| Compound | Symmetry | Case | Functional | Remark | Result |
|---|---|---|---|---|---|
| intermetallic Hf2CoSn | P21/m | - | HSE06 | - | calculated bandgap 0.0 eV |
| intermetallic Sc4AuZnGa2 | R-3m | neutral scandium vacancy defect (next to 3 Au, 4 Ga and 1 Zn), 32-site supercell, all Δμ = 0 relative to the elemental phases | r2SCAN+D3(BJ)+SOC | - | formation enthalpy 2.1 eV |
| Ba3In2O5Te | P4/mmm | - | r²SCAN | - | calculated bandgap 0.2 eV |
| intermetallic CoNiCu6 | R3m | - | EAM (force field) | - | lowest zone-center optical phonon frequency (negative if imaginary) 42.98 cm-1 |
| gold copper indium telluride (AuCuIn2Te4) | I-4 | platinum at the gold position, 1 out of 5 | r²SCAN | - | substitution energy 0.5 eV |
| C15 TaCo2 | Fd-3m | Ti substituting for Co, 6.25% Ti | r²SCAN | - | a-axis lattice constant 6.800 Å; average of the 6 shortest interatomic distances from the doping site 2.425 Å; change in average atomic volume 1.976 % |
| Fr2AgF6 | Fm-3m | - | r²SCAN | doubtful: the average over energy may be far from the value at the Fermi level itself, and can even change the other way | electronic density of states near the Fermi level (within about 0.4 eV) 0.613 states/eV per atom |
| WMo3S6Te2 | Pm | - | revM06 | - | calculated widest gap in the density of states around EF 2.744 eV; calculated ε(lowest unoccupied) − ε(highest occupied) 2.744 eV |